Computed values

1. AlMgZn in P6̄2m, No. 189, substitutional Cd impurity at the Mg site (Cd_Mg), 16.7% Cd doping: PBEsol N(E) within ~0.4 eV of E_F 0.344 states/eV per atom
2. S₂Se₂VW in P1, No. 1: v2-sregTM N(E) within ~0.4 eV of E_F 0.525 states/eV per atom